According to PBEsol, the band of the umbrella of CH3 bonded to Si (2 modes per cell) at the reacting site after the step O-H* + SiMe3(OEt) → O-SiMe2(OEt)* + CH4 on α-cristobalite SiO2(101) slab bearing 4.9 single silanols (≡Si-OH) per square nanometer of surface (1.6 nm² supercell) (remark: not checked against measurements; the product may have lower forms) has an infrared intensity (per cell, field normal to the surface) of 58 km/mol.
At the PBEsol level, the band of the O-H stretch of OH bonded to two Zn (one mode per cell) at the reacting site before the step O-H* + Si(OEt)4 → O-Si(OEt)3* + EtOH on OH-terminated amorphous InGaZnO4 (6.9 OH nm⁻²) (1.2 nm² supercell) (remark: not checked against measurements; one small patch, and a learned potential made the glass) shows an infrared intensity (per cell, field normal to the surface) of 14 km/mol.
At the rev-vdW-DF2 level, the band of the antisymmetric Mo-N stretch of NH bonded to three Mo (the higher in wavenumber of 2 such; one mode per cell) at the reacting site after the step NH2* → NH* + H* (earlier: NH2 is adsorbed alone) on Mo(110) with no preadsorbed species (1.1 nm² supercell) (remark: not checked against measurements; the product may have lower forms) shows an infrared intensity (per cell, field normal to the surface) of 0.0 km/mol.
At the PBEsol level, the band of the scissor of NH2 bonded to Hf and Si (mixed with the scissor of NH2 bonded to Si; one mode per cell) at the reacting site after the step N-H* + Hf(NMe2)4 → N-Hf(NMe2)3* + HNMe2 on (10-10) surface of β-Si3N4 bearing 4.5 NH2 and 4.5 NH per square nanometer (1.3 nm² supercell) (remark: not checked against measurements; the product may have lower forms; rough, from few k-points) shows an infrared intensity (per cell, summed over both in-plane directions) of 34 km/mol.
According to r2SCAN+rVV10, the band of the skeletal bend at N bonded to two C and two Ir (mixed with the antisymmetric Ir-N stretch of N bonded to two C and two Ir; skeletal bend at Ir bonded to 9 Ir and N; the lower in wavenumber of 2 such; one mode per cell) at the reacting site after the step SiMe3* → SiMe2* + Me* (earlier: SiMe3(NMe2) dissociates at its bond to NMe2) on Ir(111) with no preadsorbed species (1.0 nm² supercell) (remark: not checked against measurements; the product may have lower forms) has an infrared intensity (per cell, field normal to the surface) of 0.0 km/mol.
At the r2SCAN+rVV10 level, the band of the Si-N stretch of N bonded to two C and Si (mixed with the symmetric N-C stretch of CH3 bonded to N; one mode per cell) at the reacting site after the step HfCp(NMe2)3 → Hf(C5H5)(NMe2)2* + NMe2* on p(2×2) asymmetric-dimer phase of bare Si(100) (1.2 nm² supercell) (remark: not checked against measurements; the product may have lower forms) shows an infrared intensity (per cell, field normal to the surface) of 4.8 km/mol.
At the rev-vdW-DF2 level, the band of the Ge-O stretch of O bonded to Ge and Mo (one mode per cell) at the reacting site after the step MoO2Cl* → MoO2* + Cl* (earlier: MoO2Cl2 dissociates at its bond to Cl) on p(2×2) asymmetric-dimer phase of bare Ge(100) (1.3 nm² supercell) (remark: not checked against measurements; the product may have lower forms) shows an infrared intensity (per cell, field normal to the surface) of 8.5 km/mol.
At the rev-vdW-DF2 level, the band of the symmetric C-H stretch of CH3 bonded to three Ru (one mode per cell) at the reacting site before the step Me* → CH2* + H* (earlier: Me is adsorbed alone) on bare Ru(0001) (1.0 nm² cell) (remark: not checked against measurements) shows an infrared intensity (per cell, field normal to the surface) of 0.1 km/mol.
According to rev-vdW-DF2, the band of the rock of NH2 bonded to Hf (the lower in wavenumber of 2 such; 2 modes per cell) at the reacting site before the step N-H* + N-Hf(NH2)3* → (N)2Hf(NH2)2* + NH3 (earlier: HfCl4 binds at N-H and loses Cl as HCl, then NH3 replaces the grafted group's Cl with NH2, releasing HCl (three times)) on (10-10) face of AlN whose topmost Al atoms each carry one NH2 and whose topmost N atoms each carry one H (0.9 nm² supercell) (remark: not checked against measurements; less sure, as it couples to atoms that were held) has an infrared intensity (per cell, field normal to the surface) of 7.4 km/mol.
At the PBEsol level, the band of the bend of OH bonded to two Al (mixed with the wag of CH2 bonded to C and Ru; the 2nd highest in wavenumber of 3 such; one mode per cell) at the reacting site after the step Ru(dmbd)(CO)3 → Ru(dmbd)(CO)2* + CO (dmbd = 2,3-dimethylbutadiene) on hydroxylated (0001) surface of α-Al2O3 at a bridging OH coverage of 15.3 nm⁻² (1.4 nm² supercell) (remark: not checked against measurements; the product may have lower forms) shows an infrared intensity (per cell, field normal to the surface) of 1.7 km/mol.
At the r2SCAN+rVV10 level, the band of the bend of CH bonded to two C and Hf (the 5th highest in wavenumber of 6 such; 4 modes per cell) at the reacting site after the step O-H* + HfCp2Cl2 → O-Hf(C5H5)2Cl* + HCl on OH-covered monoclinic HfO2(-111) (2.3 terminal OH nm⁻², 2.3 bridging OH nm⁻²) (1.3 nm² supercell) (remark: not checked against measurements; the product may have lower forms) shows an infrared intensity (per cell, field normal to the surface) of 3.0 km/mol.